DFT results

| Compound | Space group | System | Functional | Result |
|---|---|---|---|---|
| Ag1 Ca2 Ni3 Sb4 | #115 | neutral vacancy on the Sb sublattice (site 2 of 3), calculated in a cell of 30 atoms | MVS | average DOS within approximately ±0.4 eV of the Fermi level 0.532 states/eV per atom |
| Ca1 Cu1 Pd1 Zn1 | #160 | - | HSE06 | average DOS within approximately ±0.4 eV of the Fermi level 0.341 states/eV per atom |
| LaPt2Ag3 | P6/mmm | Sr substituting for La, 1 in 6 | r²SCAN | average DOS within approximately ±0.4 eV of the Fermi level 0.312 states/eV per atom |
| Mo3 Nb1 Se6 Te2 | #156 | neutral vacancy on the Se sublattice (site 3 of 6), calculated in a cell of 36 atoms | HSE06 | average DOS within approximately ±0.4 eV of the Fermi level 0.241 states/eV per atom |
| Mo3 Nb2 | #166 | - | optPBE-vdW | average DOS within approximately ±0.4 eV of the Fermi level 0.591 states/eV per atom |
| Pt3 V2 | #139 | neutral C interstitial, calculated in a cell of 25 atoms | PBEsol | average DOS within approximately ±0.4 eV of the Fermi level 0.790 states/eV per atom |
| Ga3 Nb1 Zr4 | #140 | Ta at the Zr position, 6.25% Ta doping | HISS | average DOS within approximately ±0.4 eV of the Fermi level 0.706 states/eV per atom |
| Au1 Cu2 Sn3 | #164 | neutral O interstitial, calculated in a cell of 36 atoms | N12 | average DOS within approximately ±0.4 eV of the Fermi level 0.346 states/eV per atom |
| Pt2 Se3 Te1 | #12 | - | MS-PBEl | average DOS within approximately ±0.4 eV of the Fermi level 0.305 states/eV per atom |
| Al4 Ni1 Pt1 Ru2 | #123 | Co at the Ni position, 1 in every 4 substituted | HSE06 | average DOS within approximately ±0.4 eV of the Fermi level 0.188 states/eV per atom; spin polarisation near the Fermi level 5.36 %; total spin magnetic moment of the cell 0.891 μ_B; maximum spin magnetic moment on a single atom 1.480 μ_B |
| Al4 Co3 | #12 | - | r²SCAN | average DOS within approximately ±0.4 eV of the Fermi level 0.666 states/eV per atom |
| Al2 Ir2 Mn1 Ni1 Zr2 | #115 | Ta at the Zr position, 1 in every 8 substituted | r²SCAN | average DOS within approximately ±0.4 eV of the Fermi level 0.458 states/eV per atom |
| Y2Ir3AuSi4 | C222 | - | vdW-DF-cx | average DOS within approximately ±0.4 eV of the Fermi level 0.526 states/eV per atom |
| C3 Ge3 Si4 Sn2 | #1 | neutral Si-on-Sn antisite defect (next to 1 C), calculated in a cell of 24 atoms | HSE06 | average DOS within approximately ±0.4 eV of the Fermi level 0.114 states/eV per atom |
| Hf2TiNi4Si4 | Immm | neutral Si-on-Ni antisite, 33-atom cell | OFR2 | average DOS within approximately ±0.4 eV of the Fermi level 0.465 states/eV per atom |
| As2 Ge1 La4 | #122 | In at the Ge position, 1 in every 4 substituted | HSE06 | average DOS within approximately ±0.4 eV of the Fermi level 0.668 states/eV per atom |
| K3ZnF6 | P-1 | O substituting for F (site 1 of 3), 1 in 18 | HSE06 | average DOS within approximately ±0.4 eV of the Fermi level 0.386 states/eV per atom |
| Ca2 Ir4 Ni1 P3 | #115 | neutral O interstitial, calculated in a cell of 30 atoms | PBEsol | average DOS within approximately ±0.4 eV of the Fermi level 0.547 states/eV per atom |
| Ni2 Pt3 Sc1 | #65 | - | PBEsol | average DOS within approximately ±0.4 eV of the Fermi level 0.944 states/eV per atom |
| Ga4 Pt1 Ru3 | #166 | neutral vacancy on the Pt sublattice, calculated in a cell of 32 atoms | PBEsol | average DOS within approximately ±0.4 eV of the Fermi level 0.471 states/eV per atom |
| S2 Ta1 | #166 | Zn at the Ta position, 25% Zn doping | r2SCAN+D3(BJ) | average DOS within approximately ±0.4 eV of the Fermi level 0.548 states/eV per atom |
| N3 O2 Ti8 | #12 | - | PBEsol | average DOS within approximately ±0.4 eV of the Fermi level 0.649 states/eV per atom |
| Pd2 Se3 | #167 | neutral Se-on-Pd antisite defect, calculated in a cell of 30 atoms | rev-vdW-DF2 | average DOS within approximately ±0.4 eV of the Fermi level 0.514 states/eV per atom |
| As1 Au1 Te1 | #62 | neutral vacancy on the Te sublattice, calculated in a cell of 24 atoms | HISS | average DOS within approximately ±0.4 eV of the Fermi level 0.248 states/eV per atom |